Computed values

Calculations on the band of the symmetric Si-Cl stretch of Cl bonded to Si (one mode per cell) at the reacting site after the step O-SiMe3* + SiCl4 → O-SiCl3* + SiMe3Cl (earlier: SiMe3(NMe2) binds at O-H and loses NMe2 as HNMe2) on (101) surface of α-cristobalite SiO2 with 4.9 Q³ silanols/nm² (1.6 nm² cell) with r2SCAN+rVV10 (remark: such values missed their lab check in r2SCAN+rVV10; the product may have lower forms; less sure, as it couples to atoms that were held) yield a harmonic wavenumber of 456 cm-1 and a harmonic wavenumber with D in place of H of 455 cm-1.